PBEsol + defect scattering theory predicts that the vacancy-O pair (V_Al–O_i) in Al3Sc [Pm-3m] (in a hole beside the vacant site) (remark: not checked against measurements) has a specific residual resistivity (dilute limit) of 19.6 μΩ cm per at.%. r2SCAN + defect scattering theory predicts that off-center H on the Al site in Al3Nb [I4/mmm] (the 4d Al site, D022 structure) (remark: not checked against measurements; only the initial slope, as a whole at.% may add far less; another form may be the real one; another form has nearly the same energy) has a Δρ0,a/c in the dilute limit of 38.9 μΩ cm per at.%.